We ran PBEsol on HSE06 bands on n-type conduction in cubic ZnSe and found that its carrier drift mobility (300 K) is 740 cm²/Vs, its density-of-states-weighted mobility at room temperature is 37 cm²/Vs, its diffusion coefficient D at room temperature is 19 cm²/s, its carrier momentum relaxation time τm at room temperature is 60 fs, its acoustic phonon contribution to resistivity (to the nearest 5%) is 0.00 and its m*_cond(300 K) is 0.14 mₑ.